C₅H₁₂GaN in No. 14 by r2SCAN+rVV10 => avg. Bader charge (N) -1.26 e, avg. Bader charge (H) -0.06 e, avg. Bader charge (Ga) 1.33 e, avg. Bader charge (C) 0.14 e
GaAu₆Mg₅ in No. 71 by DFT-r2SCAN => Au–Ga nearest-neighbor distance 2.77 Å, Mg–Au nearest-neighbor distance 2.80 Å